crystal, space group, case, functional, remark, result
Ni3Si, Pm-3m, "interstitial C, most stable site, C next to 6 Ni, C taken from CH4 with release of H2", RPBE on rescaled r2SCAN geometries, not checked against measurements, heat of solution without zero-point correction 2.82 eV; ZPE-corrected solution energy (ZPE from r2SCAN) 2.31 eV
amorphous HfO2, -, "one H2O molecule, at one cell's lowest site, centred 0.93 Å from the nearest atom of the undisturbed glass, closest contact H to O 1.51 Å", PBE0-D3(BJ) on r2SCAN+rVV10 geometries, "not checked against measurements; a learned potential made the glass; bonds of the glass change; for the intact gas, which may also react with the glass", "solution energy (relative to the free gas, negative if bound) -0.39 eV"